{"formula": "GaP", "case": "Sb substituting for Ga", "xc": "r2SCAN", "nearest-neighbour Sb–P distance, charge state 0 [angstrom]": 2.55, "off-center distance of the Sb dopant, charge state 0 [angstrom]": 0.62, "nearest-neighbour Sb–P distance, charge state -1 [angstrom]": 2.57, "off-center distance of the Sb dopant, charge state -1 [angstrom]": 0.79}